Simulation summary

Calculations on chalcopyrite silver gallium diselenide (+1.6% uniaxial strain along [110]) with hybrid DFT (HSE06) yield an avg. transverse strain εT of -0.560 %.
With DFT (r2SCAN), we obtain for Ga2ScLa (space group No. 123) (+1% uniaxial strain along [001]) an avg. transverse strain εT of -0.331 %.
Calculations on α-titanium (space group No. 194) (-1.6% uniaxial strain along [1-100]) with DFT (PBEsol) yield an avg. transverse strain εT of 0.500 %.
With HSE06+D3, we obtain for AlAsSiSe (space group P3m1) (+1% uniaxial strain along [11-20]) an avg. transverse strain εT of -0.344 %.
With DFT (r2SCAN), we obtain for GaAl2N2P (space group P3m1) (-0.75% uniaxial strain along [11-20]) an avg. transverse strain εT of 0.197 %.
With DFT (r2SCAN), we obtain for ZnCdMgO3 (space group No. 164) (-2% uniaxial strain along [0001]) an avg. transverse strain εT of 0.582 %.
Calculations on 4H-gallium(II) selenide (-1% uniaxial strain along [1-100]) with r2SCAN+D3(BJ) yield an avg. transverse strain εT of 0.230 %.
With DFT (r2SCAN), we obtain for 2H-ScCuO2 (space group P63/mmc) (-1% uniaxial strain along [1-100]) an avg. transverse strain εT of 0.221 %.